Computed values

Q: What does PBEsol give for a neutral Ir-on-Ru antisite in RuIr in P4/mmm (32-atom cell, Ir-rich)?
A: The formation energy E$_{f}$ is -0.1 eV.

Task: estimate the r2SCAN result for the neutral Ag vacancy (10-fold site) in beta-silver telluride (Ag-rich case, periodic cell with 24 atoms).
Answer: formation energy E$_{f}$ 0.4 eV